* low quartz (SiO2), Hf–H defect pair (Hf_Si–H_i), charge +1: r²SCAN (remark: such values missed their lab check) O 1s BE shift vs. the defect-free crystal in the initial-state approximation (single atom 3.4 Å from the defect centre, 3rd highest in value of 3 environments at this distance) 0.83 eV, O 1s BE(defective) − BE(pristine), initial state only, single atom, 2nd highest value of 3 kinds of site at 3.4 Å from the defect centre 1.14 eV, O 1s binding energy shift from the defect-free crystal in the initial-state approximation, for one atom 3.4 Å from the defect centre (highest value of 3 site types at this distance) 1.32 eV, initial-state chemical shift of the oxygen 1s binding energy for one atom 3.6 Å from the centre of the defect, referenced to the perfect lattice 0.82 eV
* a free-standing (100) film of 7 cation layers cut from monoclinic (P21/c) Hf0.5Zr0.5O2, Hf and Zr in alternate planes, bare: HSE06 on r2SCAN+rVV10 geometries (remark: not checked against measurements) surface energy per unit area (mean of both faces) 1.93 J/m2, E_rel (reference: bulk monoclinic P21/c) 472.5 meV per cation, absolute value of the vacuum-level discontinuity across the film 0.25 eV
* gas-phase dissociative electron attachment e⁻ + TiCl4(SMe2) → TiCl3(SMe2) + Cl⁻: r2SCAN-D4//ωB97X-D3(BJ) (remark: not checked against measurements) thermochemical threshold E_th(0 K) 0.03 eV
* 4H-SiC in P63mc, Be atom occupying a C lattice site, on the quasi-cubic site of C, net spin 2 μB at charge 0 and 1 μB at charge -1: HISS (remark: the same atoms are lower as another defect; the spin is unsure; such values missed their lab check) E_em for electron capture at q = 0 (vertical, if radiative) 1.23 eV, vertical optical ionization energy, electron to the conduction band, initial charge state -1 2.18 eV, vertical emission energy for radiative hole capture at charge state -1 1.50 eV, vertical hole photoionization energy of the defect in charge state 0 2.45 eV
* rock-salt SnP in Fm-3m, r2SCAN structure: HSE06 + Boltzmann transport with a constant mean free path (remark: the same calculation in r2SCAN missed its lab check) 295 K Hall concentration (unsigned, from the mean Hall coefficient) 2.63 ×10²² cm⁻³, Hall mobility at 295 K divided by the mean free path in nm 2.58 cm²/Vs
* bare monoclinic HfO2(-111), top Hf atom (originally bonded to 6 O), 1.31 nm² cell: r2SCAN+rVV10 Hf Bader charge 2.69 e, shortest surface bond of the Hf atom 1.97 angstrom
* amorphous InGaZnO4 of low density (5.53 g/cm³), Ga atom (bonded to 4 O; 2.71 Å from the defect) at an O vacancy holding two H (charge +2; as one H on metal and a hydroxyl; the missing O was bonded to 1 In, 1 Ga and 1 Zn; nearest metals Zn at 1.9 Å, In at 2.1 Å, Ga at 2.7 Å, Zn at 3.4 Å and Zn at 3.4 Å): HSE06 on r2SCAN geometries (remark: such values missed their lab check; a learned potential made the glass) NQCC C_Q for Ga-71 22.0 MHz
* reaction CHCHCHCCCHO* + O* → CCHCHCCCHO* + OH* on the Rh(211) surface: optB88-vdW//rev-vdW-DF2 (remark: the same calculation in rev-vdW-DF2 missed its lab check) activation barrier with respect to the separately adsorbed reactants 1.24 eV